First-principles data

r²SCAN run on hexagonal lanthanum(III) oxide, Oᵢ–Y_La pair, charge 0, on the O site with 6 La at 2.73 Å finished: Bader charge of La (mean over 2 atoms 3.1 Å from the defect's centre) = 2.10 e, Bader charge of O (one atom 3.3 Å from the defect's centre) = -1.39 e, Bader charge of O (one atom 3.4 Å from the defect's centre, the lower in value of 2 sorts there) = -1.44 e, Bader charge of O (one atom 3.4 Å from the defect's centre, the higher in value of 2 sorts there) = -1.36 e, Bader charge of La (one atom 3.4 Å from the defect's centre) = 2.10 e, Bader charge of La (one atom 3.6 Å from the defect's centre) = 2.10 e
r²SCAN run on W2C (space group P-31m), La migration by the vacancy mechanism, on W's site, paired with a vacancy of W finished: Bader charge of La (in the lowest state) = 1.26 e, magnetic moment of La (in the lowest state) = 0 μB, relaxation volume (in the lowest state) = 4.1 Å³, shortest La-C distance (in the lowest state) = 2.62 Å, shortest La-W distance (in the lowest state) = 2.78 Å